First-principles data

rhombohedral MgCoMn3O8 (R-3m, No. 166) was studied in HSE06, where its calculated minimum direct band gap equals 2.60 eV.
Within HSE06, rhombohedral PrHf3F15 (R3m, No. 160) (remark: 4f levels left out) is found to have a calculated minimum direct band gap of 9.24 eV, a calculated fundamental gap including spin–orbit effects of 9.05 eV and a calculated minimum vertical band gap in the presence of SOC of 9.07 eV.